Calculated properties

HSE06 hybrid DFT run on Li2ClI [I-42d], +1.5% biaxial strain in the (001) plane finished: calculated smallest direct gap = 5.463 eV
PBEsol+DMFT run on NaLiCoSnO4 [P2/m] finished: calculated band gap = 2.7 eV
mBEEF run on Ag2AlCdGaS8Zn3 [P1, #1] (remark: doubtful: it includes the strain energy of another functional's geometry) finished: energy of formation = -0.8 eV/atom
DFT (PBEsol) run on CSi3Sn4 [P3m1, #156], +2.25% (0001) biaxial strain, out-of-plane dimension fixed finished: density of states within about 0.2 eV of the Fermi level = 0.145 states/eV per atom, energy relative to the unstrained cell = 11.76 meV/atom, mean in-plane stress, positive in tension = 3.306 GPa
HSE06 hybrid DFT run on As2BaSr2 [P-3m1, #164] finished: calculated band gap = 2.1 eV
HSE06 hybrid DFT run on Cd4S2SeTe [P3m1, #156] finished: calculated smallest direct gap = 0.793 eV, hole mass (harmonic mean over directions) = 0.326 m_e
HSE06 hybrid DFT run on Cu2P2PbSr [P-3m1, #164], in the SrPbCu2As2 lattice (remark: doubtful) finished: calculated smallest direct gap = 1.015 eV
PBEsol+D3(BJ) run on BSe (boron monoselenide) [R-3m, #166] finished: lowest optical phonon at the zone centre (negative if imaginary) = 126.4 cm⁻¹
PET-OMAD-S (machine-learned potential) run on AlIn5P6 [Pmm2, #25] finished: shear modulus (Hill average) = 32.00 GPa, Young's modulus (Hill average) = 82.84 GPa, Poisson's ratio (Hill average) = 0.294, Vickers hardness (empirical estimate) = 4.833 GPa, longitudinal speed of sound in a polycrystal = 4.968 km/s, transverse speed of sound in a polycrystal = 2.683 km/s
DFT (PBEsol) run on CoIn2Ir3Zr2 [C222, #21], +3% (010) biaxial strain, out-of-plane dimension fixed finished: density of states within about 0.2 eV of the Fermi level = 0.389 states/eV per atom, energy relative to the unstrained cell = 36.73 meV/atom, mean in-plane stress, positive in tension = 11.03 GPa
SevenNet-0 (machine-learned potential) run on BeO4Zn3 [I-42m, #121], external pressure of 5 GPa (remark: without LO-TO splitting) finished: top optical phonon = 675 cm-1
HSE12 run on LiMg2Zr [P4/mmm, #123], in the Mg2ZrCu lattice finished: calculated band gap = 0.0 eV
r2SCAN meta-GGA run on Al3As4In [P-43m, #215], -1.6% uniaxial deformation along [001] (remark: without LO-TO splitting) finished: top optical phonon = 372 cm-1
M06-SX run on Pb3O4 (red lead) [Pbam, #55], +1.5% (100) biaxial strain, out-of-plane dimension fixed finished: calculated smallest direct gap = 2.874 eV
DFT (PBEsol) run on MoPt2-type Pt2V [Immm, #71], under biaxial strain of +1% in the (001) plane (remark: without LO-TO splitting) finished: top optical phonon = 221 cm-1
r2SCAN meta-GGA run on Cl2F4PtRb2 [I4/mmm, #139] finished: volume = 21 Å³/atom
r2SCAN meta-GGA run on Br6In2NaY [R3, #146] finished: lowest optical phonon at the zone centre (negative if imaginary) = 29.08 cm⁻¹, mean electronic relative permittivity = 3.708, long-wavelength refractive index (mean over directions) = 1.926, birefringence (extraordinary less ordinary index) = -0.034
HSE06 hybrid DFT run on Cu2GeHgS2Te2 [Fmm2, #42], under biaxial strain of +0.8% in the (010) plane finished: volume = 25 Å³/atom
r2SCAN meta-GGA run on GaAlPSb [Pmm2] finished: volume = 24 Å³/atom
r2SCAN+rVV10 run on Br6Pb2V [C2/m, #12], in the VPb2I6 lattice finished: mean distance to the nearest neighbour = 2.816 Å, mean distance from the Br site to its 3 nearest neighbours = 2.966 Å
HSE06 hybrid DFT run on AlN2Sc [P3m1, #156], -0.75% uniaxial deformation along [11-20] finished: calculated smallest direct gap = 4.402 eV
DFT (PBEsol) run on Ag3Mn3O4 [R-3m, #166] (remark: not the ground state) finished: net moment = 1.4 μB/atom
PET-OMat-S (machine-learned potential) run on I4K2LiTl [P2/m, #10] finished: lowest optical phonon at the zone centre (negative if imaginary) = -112.9 cm⁻¹
AM05 run on TaTi2W5 [C2/m, #12] finished: density of states within about 0.2 eV of the Fermi level = 0.964 states/eV per atom